formula  symmetry  functional  result
YTe2  Immm  r²SCAN+rVV10  dip position in the reflection spectrum 500 nm; reflectivity at the bottom of the spectral dip 23 %
Al3Ga7  P-1  r²SCAN  4s orbital population per Ga atom (occupied states) 1.2; barycentre of the filled part of the Ga 4s band referenced to the Fermi energy -5.67 eV; 4p orbital population per Ga atom (occupied states) 1.9; barycentre of the filled part of the Ga 4p band referenced to the Fermi energy -4.16 eV; 3p orbital population per Al atom (occupied states) 1.9; barycentre of the filled part of the Al 3p band referenced to the Fermi energy -4.76 eV